Computed values

| Compound | Space group | Case | Method | Remark | Result | measured |
|---|---|---|---|---|---|---|
| B6NP5 | Pmm2, #25 | - | hybrid DFT (HSE06) | - | formation energy -0.41 eV per atom | - |
| krypton | Fm-3m, #225 | external pressure of 4 GPa | MS1 | - | mean electron effective mass 0.40 electron masses | Kr (solid, Fm-3m) at ambient pressure: electron mass 0.5 m_e (from Wannier series of methyl iodide impurity, impurity absorption spectra) |
| magnesium tetraboride | Pnma, #62 | biaxially strained by +2.4% in the (100) plane | DFT (r2SCAN) | - | mean electron effective mass 0.44 electron masses | - |
| kawazulite (Bi2Te2Se) | - | -0.75% strain applied along the [1-100] axis | MACE-MPA-0+D3(BJ) (machine-learned potential) | - | volume 32.0 Å³ per atom | - |
| CrCo2 | Cm, #8 | - | DFT (PBEsol) | - | net magnetic moment 0.14 μB per atom | - |
| Eu2MgH6 | P-3m1, #164 | - | LDA+U | - | largest spin moment on one atom 6.738 μB | - |
| WAs | Pnma | +3% biaxial strain in the (001) plane | hybrid DFT (HSE06) | - | volume 16.6 Å³ per atom | - |
| Ni5Co2Sn | I4/mmm, #139 | external pressure of 5 GPa | PBEsol+DMFT | - | largest lasting moment of a d shell in the paramagnet 1.113 μB; largest instantaneous moment of a d shell 1.695 μB; mass enhancement of the quasiparticles 2.398 | - |
| Ru3Ir2Si5 | C2/m | - | DFT (LDA) | doubtful: it includes the strain energy of another functional's geometry | formation energy -0.57 eV per atom | - |
| Bi2InS4I | C2/m | +3% biaxial strain in the (001) plane, other dimensions held | hybrid DFT (HSE06) | - | computed band gap 1.82 eV | - |
| Fe2Ni3Pd4 | C2/m, #12 | - | HISS | - | density of states within about 0.2 eV of the Fermi level 0.239 states/eV per atom; spin polarisation near the Fermi level -32.02 %; largest spin moment on one atom 3.542 μB | - |
| SnGe | Amm2, #38 | -0.5% strain applied along the [100] axis | DFT (r2SCAN) | doubtful | energy relative to the unstrained cell 0.138 meV/atom | - |
| barium selenide | P63/mmc, #194 | - | hybrid DFT (HSE06) | - | bulk modulus 37 GPa | BaSe (Fm-3m): bulk modulus 43 GPa (high-pressure x-ray diffraction) |
| InAl3Sb2As2 | R3m, #160 | biaxially strained by -1.5% in the (0001) plane | hybrid DFT (HSE06) | - | strain normal to the (0001) plane 0.815 % | - |
| Ba3NbFe2S9 | P-3m1, #164 | - | PBEsol+DMFT | - | computed band gap 0.00 eV | - |
| Co2AuAl4 | Imm2, #44 | - | DFT (r2SCAN) | - | formation energy -0.21 eV per atom | - |
| Cu8Co | I4/mmm, #139 | - | PET-OMat-S (machine-learned potential) | without LO-TO splitting | highest zone-center phonon frequency 237 cm⁻¹ | - |
| W2Co3Al3 | P4mm, #99 | using the Ti2Co3Al3 cell parameters | DFT (PBEsol) | - | density of states within about 0.2 eV of the Fermi level 0.835 states/eV per atom | - |
| CoPd3Au2Sn8 | Pm, #6 | - | DFT (PBEsol) | - | computed band gap 0.00 eV | - |
| Ca2MgZnN | P4/mmm, #123 | - | DFT (LDA) | - | volume 19.2 Å³ per atom | - |
| IrSn8 | P-62m, #189 | - | DFT (PBEsol) | - | density of states within about 0.2 eV of the Fermi level 0.487 states/eV per atom | - |
| NiWSe4 | P2/c, #13 | uniaxial strain ∥ [100]: +1.5%, transverse dimensions constant | DFT (r2SCAN) | - | density of states within about 0.4 eV of the Fermi level 0.631 states/eV per atom; energy relative to the unstrained cell 1.849 meV/atom; uniaxial stress, positive in tension 2.029 GPa | - |
| RbHg2AlTe4 | I222, #23 | - | hybrid DFT (HSE06) | - | computed smallest direct gap 2.094 eV; hole mass (harmonic mean over directions) 1.057 m_e | - |
| BiSbSe3 | P21/m | - | DFT (r2SCAN) | - | lattice constant a 7.027 Å; lattice constant b 4.088 Å; lattice constant c 10.82 Å; density 6.139 g/cm³; mean distance to the nearest neighbour 2.785 Å | - |